First-principles data

rhombohedral Al3Ga4N7 (space group No. 160) / r2SCAN / mean electron mass 0.36 m_e
tetragonal Cu2BeGeS4 (space group No. 82) / r2SCAN / mean electron mass 0.43 m_e
NaCuCdS2 (space group P3m1), at 1.5 GPa / r2SCAN / mean electron mass 0.18 m_e
hexagonal BI3 (space group No. 176), at 8 GPa / r²SCAN+D3(BJ) / mean electron mass 0.68 m_e